Compound; Case; Theory; Backward pull on the OH unit 5.76 fs into the trajectory [eV/Å]; Backward pull on the OH unit 12.32 fs into the trajectory [eV/Å]; Backward pull on the OH unit 20.32 fs into the trajectory [eV/Å]; Backward pull on the OH unit 29.32 fs into the trajectory [eV/Å]; Backward pull on the OH unit 42.82 fs into the trajectory [eV/Å]; Backward pull on the OH unit 57.82 fs into the trajectory [eV/Å]
α-quartz SiO2(0001) with 9.7 geminal silanols per nm²; recoil ejection of OH from the surface, kick along the outward normal to the group OH as a whole, which has 1 O-Si bond to the surface and whose O lies 0.01 Å below the highest atom, 1.44 nm² cell at 0 K, one trajectory after a recoil of 8.136 eV; r²SCAN molecular dynamics; 3.98; 4.00; 3.19; 1.73; 0.80; 0.41